Crystal	System	Theory	Remark	Result
4H-silicon carbide	P–Mg defect pair (PC–MgSi), 4H polytype, charge +1, nearly C3v symmetry, local vibrational mode: the 2nd highest of 3, mostly of atoms other than the defect's Mg, in a phonon gap	HSE06 at r2SCAN's lattice	its lab check passed, but had no case like this; the ground state's spin is unsure	harmonic wavenumber (96-site cell, one k-point) 727 cm-1
interstitial carbon close to the interface of Al2O3 with the (0001) face of 4H-SiC	3.1 Å inside the a-Al2O3 layer from interface 1, the (0001) Si face of 4H-SiC, (1 Al, 2 O) bonding in the +2 charge state, 4 Al in the -4 charge state	HSE	one site in one model; its depth differs with its charge; this method missed its lab check	effective correlation energy U (charge +1) -0.11 eV; effective correlation energy U (charge 0) 0.86 eV
reactant complex of the gas-phase protolysis MoOCl3 + (CH3)2NNH2 → MoO(CH3N(CH3)NH)Cl2 + HCl	S = 1/2	ωB97X-D3(BJ)	-	H-Cl distance (bond that the reaction forms) 2.36 Å; H-Cl Mayer bond order (bond that the reaction forms) 0.06
an extra Ag atom in amorphous AlN	charge +1, Fermi level at mid-gap, mean over cells' lowest sites	r2SCAN+rVV10 on r2SCAN geometries	not checked against measurements; a learned potential made the glass; the glass settled further in some cells	solution energy (against bulk Ag) 1.86 eV; solution energy (against a free Ag atom) -1.32 eV
amorphous In-Ga-Zn-O (In:Ga:Zn = 1:4:1)	Ga atom (bonded to 5 O at 1.87 to 2.01 Å), non-defective cell, melt-quench realization 7	r²SCAN	such values missed their lab check; a learned potential made the glass	quadrupole coupling C_Q of ⁷¹Ga 15.0 MHz; field-gradient asymmetry η 0.55
an extra S atom in amorphous Ti37Al27C36	mean over cells	r²SCAN	not checked against measurements; a site's energy may be too low, if the glass itself settled; a cell of the glass isn't fully settled; the settled glass's own saddles weren't calculated, which makes the barrier unsure; a most stable site has a host atom moved to another place, and a lower one may have been missed; the glass itself settled at a site, which makes this unsure; a learned potential made the glass	zero-point correction to the activation energy of diffusion -0.02 eV
aqueous-phase oxidation of the germanium–silicon bond in Ge(OH)3-SiH3 (a model cluster for SiGe) using H2O2 as the oxidant along with HF	3 extra explicit H2O, preassociated etchant at 1 mol/L, multistep oxidation	r2SCAN-D4/SMD//B3LYP-D4	this method missed its lab check	Gibbs energy of the product complex relative to the separated reactants (25 °C) -429.2 kJ/mol
germanium-I	Cd substitutional (CdGe), at the measured lattice, charge -1, spin 1/2, about Cs symmetry, nucleus: Ge with 3 Ge at 2.42 to 2.43 Å and 1 Cd at 2.51 Å, 4.15 Å from the atom with the most spin	HSE	probably depends on the cell's size; sensitive to the k-mesh; rough, as it's sensitive to the k-mesh; the isotropic part lacks core polarization	isotropic ⁷³Ge hyperfine coupling a 3.76 MHz; axial ⁷³Ge hyperfine coupling b (A∥ = a + 2b) -0.28 MHz